Simulation summary

With r2SCAN+rVV10, we obtain for a single Pt adatom at a B step (with a triangular microfacet) of Co(0001) (remark: this method missed its lab check on metal adatoms; the adatom is metastable, as it's lower once it enters or rearranges the surface) an adsorption energy at the step's foot, from the free atom (negative if bound) of -6.396 eV.

With PBEsol, we obtain for a lone Ir adatom at a square-microfaceted A step on Ti(0001) (remark: the same calculation in r2SCAN+rVV10 missed its lab check on metal adatoms; the adatom is metastable, as it's lower once it enters or rearranges the surface) an adsorption energy at the step's foot, from the free atom (negative if bound) of -9.809 eV.